Calculated properties

| Formula | Case | Theory | Remark | EF relative to the CB edge (undoped host, equal number of excess electrons, jellium countercharge) [eV] |
|---|---|---|---|---|
| wurtzite CdS (P63mc) with Br on 6.25% of the S sites (1.2×10²¹ cm⁻³) | periodic array of neutral dopants, at the undoped r2SCAN+rVV10 lattice, no spin-orbit coupling | HSE06 on r²SCAN geometries | not checked against measurements | 1.424 |